Computed values

optB88-vdW//r²SCAN+rVV10 run on bare Ru(0001), reaction [CHO2]* + Ru(tmm)(CO)3 → [CHO2]Ru(tmm)(CO)2* + CO (Ru(tmm)(CO)3 = tricarbonyl(trimethylenemethane)ruthenium) at a full inhibitor layer of HCOOH (bound by HCOOH → CHO2* + ½ H2; 7.6 per nm²), 1.57 nm² cell (remark: not checked against measurements) finished: reaction energy (from the separated reactants to the adsorbed products) = 0.84 eV, reaction energy (from the separated reactants to the separated products) = 1.10 eV
rev-vdW-DF2 run on surface reaction SiH3OH_ads → SiH2OH_ads + H_ads on single-crystal Mo(110) (remark: not checked against measurements) finished: reaction energy (each species adsorbed separately) = -0.36 eV